Calculated properties

compound & space group & case & functional & result \\
\hline
Zn$_2$AuPt$_3$ & P4/mmm, #123 & neutral O interstitial, pure-element reservoirs, 24-atom supercell & r²SCAN+rVV10 & defect formation energy 2.11 eV \\
Ru$_2$Cr & C2/m, #12 & (100) surface plane, t$_{film}$ = 4.6 Å & MACE-MPA-0 (machine-learned potential) & surface energy σ 2.67 J/m² \\